According to DFT-HSE06, the H<sub>i</sub>-Sn<sub>Ga</sub> associate in GaAs (charge +1, spin 1/2, about C3v symmetry, nucleus: As with 4 Ga at 2.45 Å, 6.22 Å from the atom with the most spin, mean of 3 alike) (remark: this charge is never the stable one; the isotropic part lacks core polarization; in a test radical the isotropic part was over 25% off the all-electron value) has a smallest-magnitude principal value of the ⁷⁵As hyperfine tensor of 13.0 MHz, a ⁷⁵As hyperfine principal component A<sub>2</sub> (ordered by magnitude) of 13.8 MHz and a ⁷⁵As principal hyperfine coupling constant of largest magnitude of 34.2 MHz.